{"compound": "CCCO adsorbed on Rh(211)", "method": "rev-vdW-DF2", "total net Bader charge summed over the adsorbate atoms [e]": -0.57, "Δφ on adsorption at 1.07 nm² per adsorbate [eV]": 0.41, "maximum harmonic vibrational wavenumber of the adsorbate [cm-1]": 1852}
{"compound": "cubic CaAu5", "space_group": "F-43m", "system": "geometry optimized at the r²SCAN level", "method": "DFT (r2SCAN)", "average carrier speed at the Fermi level [×10⁵ m/s]": 8.29}
{"compound": "2D In2S3 monolayer of the α-In2Se3 structure type", "system": "subjected to -1% biaxial strain, after structural optimization of a polar input geometry, tetracoordinate metal beneath hexacoordinate metal", "method": "DFT (LDA)", "remark": "not checked against measurements; another form is lower than the polar one", "a-axis lattice constant [Å]": 3.787, "thickness between the outermost atomic planes [Å]": 6.37, "height of the middle anion above the metals' mean [Å]": 0.383, "vertical electric polarisation P_2D (upwards taken as positive) [pC/m]": -13.67, "electric potential of the vacuum above relative to the vacuum below [V]": -1.544, "mean in-plane 2D stress (positive if tensile) [N/m]": -1.20}
{"compound": "orthorhombic Ni2Si (dinickel silicide)", "space_group": "Pnma", "system": "fluorine trapped by the silicon vacancy, Si vacancy creation plus F insertion beside 10 Ni, chemical potentials set by F2 gas and pure silicon", "method": "RPBE on rescaled r²SCAN geometries", "remark": "not checked against measurements", "solution energy E_sol excluding zero-point energy [eV]": 1.22, "ZPE-corrected solution energy (ZPE from r2SCAN) [eV]": 1.22}
{"compound": "amorphous HfO2 with 6.7 F/nm²", "system": "etch step *HfF5 + *O + HF(g) + H2O(g) → *HfF5-F + *O-H + H2O(g) (HF splitting its H-F bond over HfF5 and O, with H2O as the proton's relay), at a site where one Hf atom starts bonded to F at 1.89, F at 2.06, F at 2.09, F at 2.15, F at 2.16, O at 1.96 Å, 1.19 nm² cell", "method": "RPBE//r²SCAN+rVV10", "remark": "not checked against measurements; a barrierless path may exist; a better way to the gas may need less; a higher saddle may lie on the way; a lower path may exist; one patch of a glass that a learned potential made; one site of one small amorphous model; the saddle may be that of another motion; the surface is metastable, as it has a lower form", "highest overall barrier between any state and a later state, with the desorption step counted [eV]": 0.81}
{"compound": "amorphous In-Ga-Zn-O (In:Ga:Zn = 2:1:1)", "system": "O atom (bonded to 2 In, 1 Ga and 1 Zn at 1.89 to 2.37 Å), pristine structure from quench run 5", "method": "DFT (r2SCAN)", "remark": "such values missed their lab check; a learned potential made the glass", "¹⁷O C_Q [MHz]": 3.19, "EFG asymmetry parameter η": 0.19}
{"compound": "the reaction CHCHCHCHCCHC* → CCHCHCHCCHC* + H* on Ni(111)", "method": "RPBE//rev-vdW-DF2", "remark": "not checked against measurements", "surface reaction energy ΔE, each adsorbate in its own cell [eV]": -0.09}
{"compound": "amorphous In-Ga-Zn-O (In:Ga:Zn = 5:1:6)", "system": "O atom (bonded to 3 In and 1 Zn at 2.06 to 2.23 Å), pristine structure from quench run 1", "method": "DFT (r2SCAN)", "remark": "such values missed their lab check; a learned potential made the glass", "¹⁷O C_Q [MHz]": 2.34, "EFG asymmetry parameter η": 0.74}
{"compound": "amorphous In-Ga-Zn oxide (In:Ga:Zn = 1:4:1)", "system": "O atom (bonded to 4 Ga; 3.91 Å from the defect) at interstitial H (charge -1; as H on metal; nearest metals In at 1.9 Å, In at 2.0 Å, Zn at 2.8 Å, In at 2.9 Å and Ga at 3.2 Å)", "method": "HSE06 on r²SCAN geometries", "remark": "such values missed their lab check; a learned potential made the glass; usually not the lowest form at this charge", "¹⁷O C_Q [MHz]": 4.26}
{"compound": "rutile tin(IV) oxide", "system": "Au on the Sn site, q = +1, defect density 1×10²⁰ cm⁻³, without phonon-carrier scattering, orientational average", "method": "r²SCAN + T-matrix and Boltzmann transport", "remark": "this method missed its lab check on dopants that give free carriers; the defect's scattering is probably a little low", "lattice thermal conductivity (T = 300 K, boundary mean free path Λ_b = 20 nm) [W/(m K)]": 10.8, "lattice thermal conductivity (T = 300 K, boundary mean free path Λ_b = 100 nm) [W/(m K)]": 20.0, "lattice thermal conductivity (T = 300 K, boundary mean free path Λ_b = 1000 nm) [W/(m K)]": 31.3}
{"compound": "clean RuAl(110)", "system": "C atom (in C5MoO5; bonded to O and Mo, and to 2 Ru of the surface; one of 2 alike) of reacted Mo(CO)6 (split into C5MoO5 (on Al and Ru) and CO (on Al and Ru)), coverage 1.00 × 10¹⁴ cm⁻²", "method": "r²SCAN ΔSCF on r²SCAN+rVV10 geometries", "remark": "its lab check passed, but had no case like this; other products may be lower", "binding energy of the C 1s photoemission line (zero at the Fermi level, calibrated using one measured line) [eV]": 285.23}
{"compound": "an antiparallel bilayer of HfSe2 in AbC CbA stacking", "system": "under a vertical pressure of 8 GPa, sites lettered from the bottom, anions in capitals", "method": "DFT (LDA)", "remark": "not checked against measurements", "H − H(AbC AcB) [meV per unit cell]": 327.54, "vertical distance between the nearest atomic planes of adjacent layers [Å]": 2.968}
{"compound": "Si(100)-(2×1):Cl with Cl–Si–Si–Cl dimers", "system": "Cl atom (in Cl2MoO2; bonded to Mo; one of 2 alike) of reacted MoO2Cl2 (turned into Cl3MoO2 (with Cl from the slab, on Si)), coverage 0.85 × 10¹⁴ cm⁻²", "method": "r²SCAN on r²SCAN+rVV10 geometries", "remark": "other products may be lower; less sure, as electrons probably drifted into a level that the hole pulls down", "final-state Bader charge of Cl, including the core-hole charge [e]": 0.10, "screening electrons gained by the adsorbate with the core hole (Bader count, which overstates charge transfer)": 0.48}
{"compound": "SiH3CH2CHCH2* → CH2CHCH2* + SiH3* on Si-terminated RhSi(011) (MnP type, lattice parameters b < a < c)", "method": "harmonic transition-state theory on optB88-vdW//rev-vdW-DF2", "remark": "the same calculation in rev-vdW-DF2 missed its lab check on barriers; it probably has a faster way to split", "log10 of the forward rate constant in s⁻¹ at 200 °C": -4.3, "log10 of the forward rate constant in s⁻¹ at 300 °C": -1.2, "log10 of the forward rate constant in s⁻¹ at 400 °C": 1.1, "log10(k_rev/s⁻¹) at 300 °C, per site at unit coverages": -8.6, "reactive sticking coefficient at 300 °C (log10)": -10.3}
{"compound": "two-atom system of uncharged P and K in free space", "system": "ΔE = E_pair − ΣE_atom, lowest electronic state identified", "method": "scalar-relativistic CCSD(T)", "remark": "not checked against measurements", "interaction energy at a separation of 2 Å [eV]": 2.075, "interaction energy at a separation of 2.2 Å [eV]": 0.753, "interaction energy at a separation of 2.4 Å [eV]": -0.188, "interaction energy at a separation of 2.6 Å [eV]": -0.687}
{"compound": "vacant O site near the boundary between SiO2 and GaN(1-100)", "system": "interface 2, depth 0.7 Å into a-SiO2, CN(Ga) = 1, CN(Si) = 1", "method": "HISS", "remark": "one site in one model; shallow levels aren't counted", "most stable defect charge state with the Fermi energy at the valence-band maximum of GaN [e]": 2, "charge state with the lowest formation energy for E_F at the CBM of GaN [e]": 0.00}